First-principles data

crystal, symmetry, method, remark, result
TiPb3O6, Cmc21, r²SCAN + spin-orbit coupling, "The undoped crystal's own electrons and holes change the coefficient by 10 μV/K or more up to 10¹⁸ per cm³ at 900 K, and the second set's often at heavier doping and lower temperature too. Those values hang on the gap, and on giving electrons and holes the same relaxation time. r2SCAN usually makes a gap too narrow. HSE06 gives these bands a gap of 1.93 eV", "intrinsic charge-carrier density (n_i, 900 K) 7.8e+16 cm^-3"
RhSeF, P3m1, HSE06 + spin-orbit coupling, -, "intrinsic charge-carrier density (n_i, 900 K) 2.9e+15 cm^-3"
In2F3, C2/m, r²SCAN + spin-orbit coupling, -, "intrinsic charge-carrier density (n_i, 600 K) 3.1e+14 cm^-3; intrinsic charge-carrier density (n_i, 900 K) 3.6e+16 cm^-3"
Sn3S4, C2/m, r²SCAN + spin-orbit coupling, "The undoped crystal's own electrons and holes change the coefficient by 10 μV/K or more up to 10¹⁸ per cm³ at 600 K and up to 10¹⁹ at 900 K, and the second set's often at heavier doping and lower temperature too. Those values, of which some even have their sign reversed, hang on the gap, and on giving electrons and holes the same relaxation time. r2SCAN usually makes a gap too narrow. HSE06 gives these bands a gap of 0.73 eV", "intrinsic charge-carrier density (n_i, 300 K) 8.4e+14 cm^-3; intrinsic charge-carrier density (n_i, 600 K) 2.6e+17 cm^-3; intrinsic charge-carrier density (n_i, 900 K) 3.1e+18 cm^-3"
ordered CuIn0.5Al0.5Te2, I-4, r²SCAN + spin-orbit coupling, "The undoped crystal's own electrons and holes change the coefficient by 10 μV/K or more up to 10¹⁸ per cm³ at 900 K, and the second set's often at heavier doping and lower temperature too. Those values hang on the gap, and on giving electrons and holes the same relaxation time. r2SCAN usually makes a gap too narrow. HSE06 gives these bands a gap of 1.34 eV", "intrinsic charge-carrier density (n_i, 600 K) 9.5e+15 cm^-3; intrinsic charge-carrier density (n_i, 900 K) 3.5e+17 cm^-3"
SnAgEr, P63mc, HSE06, -, "intrinsic charge-carrier density (n_i, 300 K) 4.3e+20 cm^-3; intrinsic charge-carrier density (n_i, 600 K) 4.5e+20 cm^-3; intrinsic charge-carrier density (n_i, 900 K) 4.8e+20 cm^-3"
LaTe2, Pma2, r²SCAN + spin-orbit coupling, "The undoped crystal's own electrons and holes change the coefficient by 10 μV/K or more up to 10²⁰ per cm³ at 300 K, up to 10²⁰ at 600 K and up to 10²⁰ at 900 K, and the second set's often at heavier doping and lower temperature too. Those values hang on the overlap, and on giving electrons and holes the same relaxation time. r2SCAN can close a real gap. HSE06 gives these bands no gap", "intrinsic charge-carrier density (n_i, 300 K) 6.4e+19 cm^-3; intrinsic charge-carrier density (n_i, 600 K) 1.2e+20 cm^-3; intrinsic charge-carrier density (n_i, 900 K) 1.8e+20 cm^-3"
Rh2TeO6, P42/mnm, HSE06 + spin-orbit coupling, -, "intrinsic charge-carrier density (n_i, 900 K) 6.2e+16 cm^-3"
CdAg2SiS4, I-42m, r²SCAN + spin-orbit coupling, -, "intrinsic charge-carrier density (n_i, 900 K) 1.1e+16 cm^-3"
antifluorite dimagnesium carbide, -, HSE06 + spin-orbit coupling, -, "intrinsic charge-carrier density (n_i, 900 K) 3.5e+16 cm^-3"
Hf2TeS6, C2/m, r²SCAN + spin-orbit coupling, "The undoped crystal's own electrons and holes change the coefficient by 10 μV/K or more up to 10¹⁸ per cm³ at 900 K, and the second set's often at heavier doping and lower temperature too. Those values hang on the gap, and on giving electrons and holes the same relaxation time. r2SCAN usually makes a gap too narrow. HSE06 gives these bands a gap of 1.75 eV", "intrinsic charge-carrier density (n_i, 900 K) 5.2e+16 cm^-3"
ordered ZnTe0.8Se0.2, P3m1, r²SCAN + spin-orbit coupling, "The undoped crystal's own electrons and holes change the coefficient by 10 μV/K or more up to 10¹⁸ per cm³ at 900 K, and the second set's often at heavier doping and lower temperature too. Those values hang on the gap, and on giving electrons and holes the same relaxation time. r2SCAN usually makes a gap too narrow. HSE06 gives these bands a gap of 1.22 eV", "intrinsic charge-carrier density (n_i, 600 K) 5.7e+15 cm^-3; intrinsic charge-carrier density (n_i, 900 K) 1.4e+17 cm^-3"
Ag2CO3 (silver(I) carbonate), P21/m, HSE06 + spin-orbit coupling, -, "intrinsic charge-carrier density (n_i, 900 K) 1.4e+15 cm^-3"
AuAgBaGeSe4, C2, HSE06 + spin-orbit coupling, -, "intrinsic charge-carrier density (n_i, 600 K) 7.8e+15 cm^-3; intrinsic charge-carrier density (n_i, 900 K) 2.1e+17 cm^-3"
EuGe2-type barium disilicide, -, HSE06 + spin-orbit coupling, -, "intrinsic charge-carrier density (n_i, 300 K) 1.4e+21 cm^-3; intrinsic charge-carrier density (n_i, 600 K) 1.5e+21 cm^-3; intrinsic charge-carrier density (n_i, 900 K) 1.5e+21 cm^-3"
Rh2GaBiS6, P21/m, r²SCAN + spin-orbit coupling, "The undoped crystal's own electrons and holes change the coefficient by 10 μV/K or more up to 10¹⁸ per cm³ at 600 K and up to 10¹⁹ at 900 K, and the second set's often at heavier doping and lower temperature too. Those values hang on the gap, and on giving electrons and holes the same relaxation time. r2SCAN usually makes a gap too narrow. HSE06 gives these bands a gap of 1.55 eV", "intrinsic charge-carrier density (n_i, 600 K) 8.8e+16 cm^-3; intrinsic charge-carrier density (n_i, 900 K) 2.4e+18 cm^-3"